Simulation summary

compound & space group & system & functional & remark & result \\
\hline
AlSiP3(0 0 1) surface & Pnma, no. 62 & 12.1 Å film & hybrid DFT (HSE06) & - & average nearest-neighbor distance ⟨dNN⟩ 2.239 angstrom; height difference between the highest and lowest nuclei in the film 10.78 angstrom; shortest interatomic distance d_min 2.105 angstrom \\
palladium sulfide Pd5S2 & C2/c, no. 15 & (0 0 1) surface, 10.7 Å film & DFT (r2SCAN) & - & average nearest-neighbor distance ⟨dNN⟩ 2.298 angstrom; height difference between the highest and lowest nuclei in the film 10.20 angstrom; shortest interatomic distance d_min 2.207 angstrom \\
titanium molybdenum carbide Ti5MoC6 & C2/m, no. 12 & (0 1 0) surface, 4.6 Å film & DFT (r2SCAN) & - & average nearest-neighbor distance ⟨dNN⟩ 2.116 angstrom; height difference between the highest and lowest nuclei in the film 3.061 angstrom; shortest interatomic distance d_min 2.076 angstrom \\
Ti-Co-Ga compound Ti2CoGa & P4/mmm, no. 123 & (1 1 0) surface, 3.9 Å film & DFT (r2SCAN) & - & average nearest-neighbor distance ⟨dNN⟩ 2.454 angstrom; height difference between the highest and lowest nuclei in the film 2.169 angstrom; shortest interatomic distance d_min 2.385 angstrom \\
rhodium tin telluride RhSnTe & P21/c, no. 14 & (0 0 1) surface, 12.0 Å film & DFT (r2SCAN) & - & average nearest-neighbor distance ⟨dNN⟩ 2.587 angstrom; height difference between the highest and lowest nuclei in the film 10.47 angstrom; shortest interatomic distance d_min 2.537 angstrom \\
Ga2GeTe & I-42d & (110) surface, 12.6 Å film & hybrid DFT (HSE06) & - & average nearest-neighbor distance ⟨dNN⟩ 2.515 angstrom; height difference between the highest and lowest nuclei in the film 11.51 angstrom; shortest interatomic distance d_min 2.438 angstrom \\
SrB2C2(1 0 1) surface & I4/mcm, no. 140 & 8.9 Å film & hybrid DFT (HSE06) & - & average nearest-neighbor distance ⟨dNN⟩ 1.732 angstrom; height difference between the highest and lowest nuclei in the film 7.255 angstrom; shortest interatomic distance d_min 1.388 angstrom \\
RuPdAs & F-43m & (110) surface, 10.1 Å film & DFT (r2SCAN) & - & average nearest-neighbor distance ⟨dNN⟩ 2.449 angstrom; height difference between the highest and lowest nuclei in the film 8.181 angstrom; shortest interatomic distance d_min 2.394 angstrom \\
Ba-In-Bi compound BaIn3Bi & I4mm, no. 107 & (1 0 0) surface, 7.3 Å film & DFT (PBEsol) & - & average nearest-neighbor distance ⟨dNN⟩ 3.114 angstrom; shortest interatomic distance d_min 2.908 angstrom \\
MoReS4 & Pmmn & sheet, 1 layer & r2SCAN+D3(BJ) & - & average nearest-neighbor distance ⟨dNN⟩ 2.384 angstrom; vertical distance between the top and bottom atoms 3.233 angstrom; unit cell dimension a 3.139 angstrom; lattice parameter b 5.542 angstrom \\
Ag2AsS3 & Imm2 & (010) surface, 11.4 Å film & DFT (r2SCAN) & - & average nearest-neighbor distance ⟨dNN⟩ 2.335 angstrom; height difference between the highest and lowest nuclei in the film 9.397 angstrom; shortest interatomic distance d_min 2.190 angstrom \\
MnCu2Ge & Cmcm & - & DFT (r2SCAN) & - & average nearest-neighbor distance ⟨dNN⟩ 2.580 angstrom; unit cell dimension a 5.209 angstrom; lattice parameter c 4.210 angstrom; Cu–neighbour distance averaged over the 12 closest atoms 2.645 angstrom \\
InGaBP3(0 1 0) surface & Cm, no. 8 & 9.1 Å film & hybrid DFT (HSE06) & - & average nearest-neighbor distance ⟨dNN⟩ 2.124 angstrom; height difference between the highest and lowest nuclei in the film 7.964 angstrom; shortest interatomic distance d_min 1.915 angstrom \\
LaY2RhPd2Sn3(0 1 0) surface & Amm2, no. 38 & 19.4 Å film & DFT (r2SCAN) & - & average nearest-neighbor distance ⟨dNN⟩ 2.852 angstrom; height difference between the highest and lowest nuclei in the film 17.91 angstrom; shortest interatomic distance d_min 2.721 angstrom \\
Ti-Rh-Co-Zn compound TiRhCoZn & F-43m, no. 216 & (1 1 0) surface, 10.4 Å film & DFT (r2SCAN) & - & average nearest-neighbor distance ⟨dNN⟩ 2.473 angstrom; height difference between the highest and lowest nuclei in the film 8.800 angstrom; shortest interatomic distance d_min 2.389 angstrom \\
strontium gold silicide SrAu3Si2 & C2/m, no. 12 & (1 0 0) surface, 7.3 Å film & DFT (r2SCAN) & - & average nearest-neighbor distance ⟨dNN⟩ 2.613 angstrom; height difference between the highest and lowest nuclei in the film 4.822 angstrom; shortest interatomic distance d_min 2.363 angstrom \\
magnesium copper phosphide MgCuP & P63mc, no. 186 & (11-20) surface, 3.9 Å film & hybrid DFT (HSE06) & - & average nearest-neighbor distance ⟨dNN⟩ 2.423 angstrom; height difference between the highest and lowest nuclei in the film 2.155 angstrom; shortest interatomic distance d_min 2.416 angstrom \\
BaPt2AsSb(0 1 0) surface & P21/m, no. 11 & 9.3 Å film & DFT (r2SCAN) & - & average nearest-neighbor distance ⟨dNN⟩ 2.713 angstrom; height difference between the highest and lowest nuclei in the film 7.654 angstrom; shortest interatomic distance d_min 2.440 angstrom \\
IrCo & R-3m & (10-11) surface, 9.1 Å film & DFT (r2SCAN) & doubtful: the cells may differ in a second way, such as a distortion that only some of them made, so their differences needn't come from the stated change & average nearest-neighbor distance ⟨dNN⟩ 2.478 angstrom; height difference between the highest and lowest nuclei in the film 8.008 angstrom; shortest interatomic distance d_min 2.405 angstrom \\
calcium gold arsenide CaAuAs & P63mc, no. 186 & (11-20) surface, 11.0 Å film & DFT (PBEsol) & - & average nearest-neighbor distance ⟨dNN⟩ 2.666 angstrom; height difference between the highest and lowest nuclei in the film 9.793 angstrom; shortest interatomic distance d_min 2.494 angstrom \\
silicon phosphide & R-3m, no. 166 & two-dimensional crystal, 3 layers & HSE06+D3 & - & average nearest-neighbor distance ⟨dNN⟩ 2.254 angstrom; vertical distance between the top and bottom atoms 19.74 angstrom; mean interlayer d-spacing 7.715 angstrom \\
scandium ruthenium silicide Sc4Ru3Si & P4/mmm, no. 123 & (1 1 0) surface, 9.1 Å film & DFT (r2SCAN) & - & average nearest-neighbor distance ⟨dNN⟩ 2.684 angstrom; height difference between the highest and lowest nuclei in the film 7.500 angstrom; shortest interatomic distance d_min 2.589 angstrom \\
niobium selenide Nb5Se2 & I4/mmm, no. 139 & two-dimensional crystal, 1 layer & r2SCAN+D3(BJ) & - & average nearest-neighbor distance ⟨dNN⟩ 2.744 angstrom; vertical distance between the top and bottom atoms 8.943 angstrom; unit cell dimension a 3.348 angstrom \\
Ti4C2SSe & P-6m2 & (11-20) surface, 6.4 Å film & DFT (r2SCAN) & - & average nearest-neighbor distance ⟨dNN⟩ 2.166 angstrom; height difference between the highest and lowest nuclei in the film 6.102 angstrom; shortest interatomic distance d_min 2.037 angstrom \\
RuCo2Ag & P3m1 & (11-20) surface, 6.6 Å film & DFT (r2SCAN) & - & average nearest-neighbor distance ⟨dNN⟩ 2.462 angstrom; height difference between the highest and lowest nuclei in the film 5.840 angstrom; shortest interatomic distance d_min 2.304 angstrom \\
ZrGeO4 & I41/amd & (110) surface, 7.1 Å film & hybrid DFT (HSE06) & - & average nearest-neighbor distance ⟨dNN⟩ 1.816 angstrom; height difference between the highest and lowest nuclei in the film 6.672 angstrom; shortest interatomic distance d_min 1.738 angstrom \\
SrRuRhSi2 & I-4m2 & (100) surface, 4.2 Å film & DFT (r2SCAN) & - & average nearest-neighbor distance ⟨dNN⟩ 2.493 angstrom; height difference between the highest and lowest nuclei in the film 2.322 angstrom; shortest interatomic distance d_min 2.312 angstrom \\
Sc6Ge2PTe3(0 1 0) surface & C2/m, no. 12 & 17.7 Å film & DFT (r2SCAN) & - & average nearest-neighbor distance ⟨dNN⟩ 2.736 angstrom; height difference between the highest and lowest nuclei in the film 16.29 angstrom; shortest interatomic distance d_min 2.562 angstrom \\
In4GaTe3Se2(11-20) surface & R-3m, no. 166 & 4.2 Å film & DFT (r2SCAN) & - & average nearest-neighbor distance ⟨dNN⟩ 2.753 angstrom; height difference between the highest and lowest nuclei in the film 2.799 angstrom; shortest interatomic distance d_min 2.647 angstrom \\
Fe6Ge2P(10-10) surface & P-62m, no. 189 & 10.9 Å film & DFT (r2SCAN) & - & average nearest-neighbor distance ⟨dNN⟩ 2.342 angstrom; height difference between the highest and lowest nuclei in the film 9.775 angstrom; shortest interatomic distance d_min 2.203 angstrom \\
V-Mo compound V3Mo2 & R-3m, no. 166 & (11-20) surface, 8.5 Å film & DFT (r2SCAN) & - & average nearest-neighbor distance ⟨dNN⟩ 2.529 angstrom; height difference between the highest and lowest nuclei in the film 6.291 angstrom; shortest interatomic distance d_min 2.508 angstrom \\
W-Pt compound WPt2 & Cmcm, no. 63 & (0 0 1) surface, 4.5 Å film & DFT (r2SCAN) & - & average nearest-neighbor distance ⟨dNN⟩ 2.599 angstrom; height difference between the highest and lowest nuclei in the film 2.293 angstrom; shortest interatomic distance d_min 2.484 angstrom \\